Calculated properties

According to LDA, Ga-substituted m-phase ZrO2 (P21/c) with a Ga cation fraction of 12.5% and a compensating O-vacancy fraction of 3.12% (epitaxial constraint: polar phase (111), biaxial strain +2%, orientation of lowest energy for this phase, 1 SQS, Zr28Ga4O62) (remark: not checked against measurements) has a shortest cell edge in the pseudocubic setting of 4.900 Å, an intermediate pseudocubic lattice constant of 5.087 Å and a largest pseudocubic lattice parameter of 5.270 Å.
At the r2SCAN level, antipolar orthorhombic (Pbca) HfO2 with Ca on 3.12% of the cation sites and compensating vacancies on 1.56% of the O sites (clamped to the polar phase's (111) plane at +3% biaxial strain, in its own lowest orientation, one quasi-random Hf31CaO63 cell) (remark: not checked against measurements) shows a shortest cell edge in the pseudocubic setting of 5.097 Å, an intermediate pseudocubic lattice constant of 5.134 Å and a largest pseudocubic lattice parameter of 5.308 Å.
At the PBEsol level, antipolar orthorhombic (Pbca) HfO2 with Y on 12.5% of the cation sites and compensating vacancies on 3.12% of the O sites (stress-free, one quasi-random Hf28Y4O62 cell) shows a shortest cell edge in the pseudocubic setting of 5.040 Å, an intermediate pseudocubic lattice constant of 5.106 Å and a largest pseudocubic lattice parameter of 5.238 Å.
At the r2SCAN level, Sr-doped tetragonal (P42/nmc) Hf0.5Zr0.5O2 with Sr on 3.12% of cation sites and compensating vacancies on 1.56% of O sites (epitaxial constraint: polar phase (111), biaxial strain -3%, orientation of lowest energy for this phase, 1 SQS, Zr16Hf15SrO63) (remark: not checked against measurements; the tetragonal cell is distorted, and is tetragonal only on average) shows a shortest cell edge in the pseudocubic setting of 5.124 Å, an intermediate pseudocubic lattice constant of 5.134 Å and a largest pseudocubic lattice parameter of 5.278 Å.
According to HSE06, m-phase ZrO2 (P21/c) containing yttrium at 9.38% and vanadium at 9.38% of all cations (σ = 0, single SQS configuration, Zr26Y3V3O64) (remark: not checked against measurements) has a shortest cell edge in the pseudocubic setting of 5.144 Å, an intermediate pseudocubic lattice constant of 5.165 Å and a largest pseudocubic lattice parameter of 5.382 Å.
At the r2SCAN+rVV10 level, tetragonal P42/nmc HfO2 with Ce substituting 12.5% of the cations (epitaxial constraint: polar phase (111), biaxial strain +2%, orientation of lowest energy for this phase, 1 SQS, Hf28Ce4O64) (remark: not checked against measurements; the tetragonal cell is distorted, and is tetragonal only on average) shows a shortest cell edge in the pseudocubic setting of 5.125 Å, an intermediate pseudocubic lattice constant of 5.152 Å and a largest pseudocubic lattice parameter of 5.246 Å.
According to LDA, HfO2, tetragonal, S.G. P42/nmc, cation sites 3.12% In and 3.12% Nb (σ = 0, single SQS configuration, Hf30InNbO64) (remark: not checked against measurements) has a shortest cell edge in the pseudocubic setting of 5.005 Å, an intermediate pseudocubic lattice constant of 5.006 Å and a largest pseudocubic lattice parameter of 5.113 Å.
At the r2SCAN level, yttrium–gallium co-doped tetragonal Hf0.5Zr0.5O2 (P42/nmc), on 6.25% and 6.25% of cation sites respectively, with 3.12% of O sites vacant as compensation (σ = 0, single SQS configuration, Hf14Zr14Y2Ga2O62) (remark: not checked against measurements) shows a shortest cell edge in the pseudocubic setting of 5.089 Å, an intermediate pseudocubic lattice constant of 5.102 Å and a largest pseudocubic lattice parameter of 5.171 Å.
According to r2SCAN+rVV10, monoclinic (P21/c) ZrO2 with Y on 12.5% of cation sites and F on 6.25% of anion sites (σ = 0, single SQS configuration, Zr28Y4O60F4) (remark: not checked against measurements) has a shortest cell edge in the pseudocubic setting of 5.194 Å, an intermediate pseudocubic lattice constant of 5.240 Å and a largest pseudocubic lattice parameter of 5.349 Å.
At the PBEsol level, ZrO2 in the tetragonal P42/nmc phase (coherent with the (111) plane of the polar phase at -1% biaxial strain, in its own most stable orientation) (remark: not checked against measurements) shows a shortest cell edge in the pseudocubic setting of 5.056 Å, an intermediate pseudocubic lattice constant of 5.058 Å and a largest pseudocubic lattice parameter of 5.181 Å.
At the LDA level, Hf0.5Zr0.5O2 in the antipolar Pbca structure with a cation-site Ge doping level of 6.25% (epitaxial constraint: polar phase (111), biaxial strain 0%, orientation of lowest energy for this phase, 1 SQS, Hf15Zr15Ge2O64) (remark: not checked against measurements) shows a shortest cell edge in the pseudocubic setting of 4.963 Å, an intermediate pseudocubic lattice constant of 5.012 Å and a largest pseudocubic lattice parameter of 5.188 Å.
According to PBEsol, HfO2 in the centrosymmetric, antipolar orthorhombic Pbca structure (coherent with the (001) plane of the polar phase at -1% biaxial strain, in its own most stable orientation) (remark: not checked against measurements) has a shortest cell edge in the pseudocubic setting of 4.968 Å, an intermediate pseudocubic lattice constant of 5.069 Å and a largest pseudocubic lattice parameter of 5.176 Å.
According to PBEsol, tetragonal (P42/nmc) HfO2 with Al on 12.5% of the cation sites and compensating vacancies on 3.12% of the O sites (clamped to the polar phase's (111) plane at +2% biaxial strain, in its own lowest orientation, one quasi-random Hf28Al4O62 cell) (remark: not checked against measurements; the tetragonal cell is distorted, and is tetragonal only on average) has a shortest cell edge in the pseudocubic setting of 5.055 Å, an intermediate pseudocubic lattice constant of 5.057 Å and a largest pseudocubic lattice parameter of 5.225 Å.
At the LDA level, Hf0.5Zr0.5O2 in the centrosymmetric, antipolar orthorhombic Pbca structure (epitaxial constraint: polar phase (111), biaxial strain -2%, orientation of lowest energy for this phase, 1 SQS, Hf16Zr16O64) (remark: not checked against measurements) shows a shortest cell edge in the pseudocubic setting of 4.940 Å, an intermediate pseudocubic lattice constant of 4.981 Å and a largest pseudocubic lattice parameter of 5.153 Å.
At the r2SCAN+rVV10 level, tetragonal P42/nmc HfO2 with Ce substituting 6.25% of the cations (epitaxial constraint: polar phase (111), biaxial strain +3%, orientation of lowest energy for this phase, 1 SQS, Hf30Ce2O64) (remark: not checked against measurements; the tetragonal cell is distorted, and is tetragonal only on average) shows a shortest cell edge in the pseudocubic setting of 5.101 Å, an intermediate pseudocubic lattice constant of 5.139 Å and a largest pseudocubic lattice parameter of 5.244 Å.
At the r2SCAN+rVV10 level, antipolar orthorhombic (Pbca) ZrO2 with La on 12.5% of the cation sites, Ce on 6.25% of the cation sites and compensating vacancies on 3.12% of the O sites (stress-free, one quasi-random Zr26La4Ce2O62 cell) (remark: not checked against measurements; the antipolar phase is strongly distorted) shows a shortest cell edge in the pseudocubic setting of 5.168 Å, an intermediate pseudocubic lattice constant of 5.195 Å and a largest pseudocubic lattice parameter of 5.287 Å.
At the HSE06 level, La-substituted m-phase Hf0.5Zr0.5O2 (P21/c) with a La cation fraction of 6.25% and a compensating O-vacancy fraction of 1.56% (σ = 0, single SQS configuration, Hf15Zr15La2O63) (remark: not checked against measurements) shows a shortest cell edge in the pseudocubic setting of 5.164 Å, an intermediate pseudocubic lattice constant of 5.228 Å and a largest pseudocubic lattice parameter of 5.334 Å.
According to HSE06, tetragonal P42/nmc Hf0.5Zr0.5O2 with Si substituting 18.8% of the cations (σ = 0, single SQS configuration, Hf13Zr13Si6O64) (remark: not checked against measurements; the tetragonal cell is distorted, and is tetragonal only on average) has a shortest cell edge in the pseudocubic setting of 4.976 Å, an intermediate pseudocubic lattice constant of 5.020 Å and a largest pseudocubic lattice parameter of 5.262 Å.
At the PBEsol level, antipolar Pbca-HfO2 with 3.12% of the host cations replaced by magnesium and 1.56% of the oxygen sites left vacant to compensate (epitaxial constraint: polar phase (111), biaxial strain +2%, orientation of lowest energy for this phase, 1 SQS, Hf31MgO63) (remark: not checked against measurements) shows a shortest cell edge in the pseudocubic setting of 5.047 Å, an intermediate pseudocubic lattice constant of 5.088 Å and a largest pseudocubic lattice parameter of 5.266 Å.
At the LDA level, antipolar orthorhombic (Pbca) Hf0.25Zr0.75O2 with uncompensated vacancies on 1.56% of the O sites (stress-free, one quasi-random Zr24Hf8O63 cell) (remark: not checked against measurements) shows a shortest cell edge in the pseudocubic setting of 4.978 Å, an intermediate pseudocubic lattice constant of 5.013 Å and a largest pseudocubic lattice parameter of 5.203 Å.
At the LDA level, Ga-doped tetragonal (P42/nmc) Hf0.5Zr0.5O2 with Ga on 6.25% of cation sites and compensating vacancies on 1.56% of O sites (epitaxial constraint: polar phase (111), biaxial strain +1%, orientation of lowest energy for this phase, 1 SQS, Hf15Zr15Ga2O63) (remark: not checked against measurements; the tetragonal cell is distorted, and is tetragonal only on average) shows a shortest cell edge in the pseudocubic setting of 5.022 Å, an intermediate pseudocubic lattice constant of 5.032 Å and a largest pseudocubic lattice parameter of 5.131 Å.
At the HSE06 level, HfO2, tetragonal, S.G. P42/nmc, cation sites 6.25% Sc and 3.12% W (σ = 0, single SQS configuration, Hf29Sc2WO64) (remark: not checked against measurements; the tetragonal cell is distorted, and is tetragonal only on average) shows a shortest cell edge in the pseudocubic setting of 5.075 Å, an intermediate pseudocubic lattice constant of 5.077 Å and a largest pseudocubic lattice parameter of 5.213 Å.
According to PBEsol, P21/c HfO2 doped with 6.25% Si on cation sites, the dopants filling adjacent cation planes in turn perpendicular to the b axis of the polar phase (Hf30Si2O64 periodic cell, no epitaxial constraint, relaxed lattice) (remark: not checked against measurements) has a shortest cell edge in the pseudocubic setting of 5.077 Å, an intermediate pseudocubic lattice constant of 5.120 Å and a largest pseudocubic lattice parameter of 5.308 Å.
According to r2SCAN+rVV10, baddeleyite-type (P21/c) ZrO2 with 1.56% of O sites left empty and no charge compensation of the vacancies (epitaxially matched to polar-phase (111) at 0% in-plane biaxial strain, oriented to minimize its own energy, Zr32O63 cell) (remark: not checked against measurements; the monoclinic phase is strongly distorted) has a shortest cell edge in the pseudocubic setting of 5.090 Å, an intermediate pseudocubic lattice constant of 5.195 Å and a largest pseudocubic lattice parameter of 5.399 Å.
At the LDA level, tetragonal (P42/nmc) HfO2 with La on 18.8% of the cation sites and compensating vacancies on 4.69% of the O sites (stress-free, one quasi-random Hf26La6O61 cell) (remark: not checked against measurements; the tetragonal cell is distorted, and is tetragonal only on average) shows a shortest cell edge in the pseudocubic setting of 5.113 Å, an intermediate pseudocubic lattice constant of 5.129 Å and a largest pseudocubic lattice parameter of 5.168 Å.
At the LDA level, Gd-doped tetragonal (P42/nmc) ZrO2 with Gd on 12.5% of cation sites and compensating vacancies on 3.12% of O sites (σ = 0, single SQS configuration, Zr28Gd4O62) (remark: not checked against measurements) shows a shortest cell edge in the pseudocubic setting of 5.078 Å, an intermediate pseudocubic lattice constant of 5.082 Å and a largest pseudocubic lattice parameter of 5.099 Å.
According to PBEsol, tetragonal (P42/nmc) ZrO2 with Ge on 6.25% of the cation sites (clamped to the polar phase's (001) plane at -1% biaxial strain, in its own lowest orientation, one quasi-random Zr30Ge2O64 cell) (remark: not checked against measurements) has a shortest cell edge in the pseudocubic setting of 4.982 Å, an intermediate pseudocubic lattice constant of 5.081 Å and a largest pseudocubic lattice parameter of 5.226 Å.
At the PBEsol level, Ba-doped tetragonal (P42/nmc) ZrO2 with Ba on 6.25% of cation sites and compensating vacancies on 3.12% of O sites (epitaxial constraint: polar phase (111), biaxial strain +2%, orientation of lowest energy for this phase, 1 SQS, Zr30Ba2O62) (remark: not checked against measurements; the tetragonal cell is distorted, and is tetragonal only on average) shows a shortest cell edge in the pseudocubic setting of 5.148 Å, an intermediate pseudocubic lattice constant of 5.169 Å and a largest pseudocubic lattice parameter of 5.232 Å.
According to r2SCAN+rVV10, Sc-doped tetragonal (P42/nmc) ZrO2 with Sc on 6.25% of cation sites and compensating vacancies on 1.56% of O sites (epitaxial constraint: polar phase (001), biaxial strain 0%, orientation of lowest energy for this phase, 1 SQS, Zr30Sc2O63) (remark: not checked against measurements) has a shortest cell edge in the pseudocubic setting of 5.060 Å, an intermediate pseudocubic lattice constant of 5.073 Å and a largest pseudocubic lattice parameter of 5.260 Å.
At the r2SCAN+rVV10 level, tetragonal P42/nmc HfO2 with Ti substituting 12.5% of the cations (epitaxial constraint: polar phase (001), biaxial strain -2%, orientation of lowest energy for this phase, 1 SQS, Hf28Ti4O64) (remark: not checked against measurements; the tetragonal cell is distorted, and is tetragonal only on average) shows a shortest cell edge in the pseudocubic setting of 4.878 Å, an intermediate pseudocubic lattice constant of 5.108 Å and a largest pseudocubic lattice parameter of 5.263 Å.
According to PBEsol, ZrO2, tetragonal, S.G. P42/nmc, cation sites 6.25% Ba and 6.25% Mo (σ = 0, single SQS configuration, Zr28Ba2Mo2O64) (remark: not checked against measurements; the tetragonal cell is distorted, and is tetragonal only on average) has a shortest cell edge in the pseudocubic setting of 5.127 Å, an intermediate pseudocubic lattice constant of 5.159 Å and a largest pseudocubic lattice parameter of 5.227 Å.
According to HSE06, monoclinic (P21/c) HfO2 with V on 3.12% of the cation sites and N on 1.56% of the anion sites (stress-free, one quasi-random Hf31VO63N cell) (remark: not checked against measurements) has a shortest cell edge in the pseudocubic setting of 5.124 Å, an intermediate pseudocubic lattice constant of 5.161 Å and a largest pseudocubic lattice parameter of 5.300 Å.